First-principles data

BaPt$_{4}$Al$_{4}$, slab model of the (101) surface, roughly 8 angstroms thick, using the ordered phase's crystallographic axes, outermost aluminum atoms replaced by indium
functional: HSE06
density of states within about 0.2 eV of the Fermi energy: 0.398 states/eV per atom

TiRu$_{3}$RhAl$_{3}$ in #99, Mn$_{Ti}$ center, substituted fraction x = 1/4
functional: r2SCAN
electron spin polarization in an energy window around E$_{F}$: 13.21 %

Cr$_{4}$Ga in #87, vanadium on the Cr site, 12.5% V-doped
functional: r2SCAN
remark: doubtful: the average over energy may be far from the value at the Fermi level itself, and can even change the other way
density of states within about 0.4 eV of the Fermi energy: 0.684 states/eV per atom

ScHfP$_{2}$ in #141, (110) slab, 3.7 Å thin film
functional: HSE06
remark: doubtful: it includes the strain energy of another functional's geometry
specific surface energy: 1.5 J/m²

Pt$_{4}$GaSi in #123, Cu$_{Ga}$ center, substituted fraction x = 1/4
functional: PBEsol
substitution energy E$_{sub}$: 1.8 eV

LiAgCl$_{2}$ in #122, Li$_{Ag}^{0}$ center, 32-atom host supercell
functional: HSE06
theoretical widest gap in the density of states around E$_{F}$: 4.279 eV
theoretical energy of the lowest unoccupied state relative to the highest occupied state: 4.279 eV

GaSb in #166, V$_{Sb}^{0}$ center, Ga-rich case, periodic cell with 28 atoms
functional: optPBE-vdW
formation energy: 1.7 eV

VPt3S8 in P-3m1, Nb substituting for Pt (site 1 of 2), 1 in 9
functional: PBEsol+DMFT
largest screened d-shell local moment in the paramagnetic phase: 1.002 μ_B
largest instantaneous d-shell magnetic moment: 1.966 μ_B

CaIn$_{2}$Ga$_{2}$ in #139, (100) slab, 9.1 Å thin film
functional: mTASK
density of states within about 0.2 eV of the Fermi energy: 0.408 states/eV per atom

Ta4WC2N3 in Cm, neutral N-on-C antisite (site 2 of 2), 30-atom cell, from the pure elements
functional: PBEsol
formation energy: -1.9 eV

Rh2AsSb in P21/c, (001) surface, 5.8 Å film
functional: r2SCAN
density of states within about 0.2 eV of the Fermi energy: 0.686 states/eV per atom

Zr$_{3}$PtPd$_{2}$Al$_{3}$ in #189, (10$\bar{1}$0) slab, 17.9 Å thin film
functional: HSE06
density of states within about 0.2 eV of the Fermi energy: 0.488 states/eV per atom